Simulation summary

According to HSE06@PBE, monoclinic SnMgSi2O7 (space group C2) (+2.25% shear deformation between [001] and [010]) has a calculated smallest direct gap of 5.085 eV.